Si at the Σ9 (221)[1-10] symmetric tilt grain boundary in fcc Ir, interstitial dopant, areal concentration 2.25×10¹⁸ m⁻² | r²SCAN | shortest Si-Ir distance: 2.26 Å | Bader charge of the Si solute: 1.86 e | expansion normal to the boundary, relative to the clean one: 0.23 Å